Simulation summary

Compound & Symmetry & Case & Method & Lowest optical phonon at the zone centre (negative if imaginary) [cm⁻¹] \\
\hline
trigonal Cd₂AsBr & P3m1 & - & MACE-MPA-0+D3(BJ) (machine-learned potential) & 25.72 \\
hexagonal tin(IV) oxide (SnO₂) & P6₂22 & - & rigid-ion Morse (force field) & 23.54 \\
Ba2AgSb & Fm-3m & +3.38% shear strain between [110] and [001] & PET-OMat-S (machine-learned potential) & 49.49 \\
4H hexagonal metallic silver & - & ε_[11̄00] = +0.75%, uniaxial & EAM (force field) & 49.35 \\
trigonal EuGeN₂ & P3m1 & - & PET-OMat-S (machine-learned potential) & 93.79 \\
tetragonal CdHgTe₂ & P4̄m2 & +2% [100] uniaxial strain, lateral dimensions fixed & PET-MAD-S 1.6 (machine-learned potential) & 21.15 \\
monoclinic HfPtS₂Se₂ & Pm & - & PBE+D3(BJ) & 75.29 \\
trigonal CdZnSSe & P3m1 & - & DFT (PBEsol) & 46.49 \\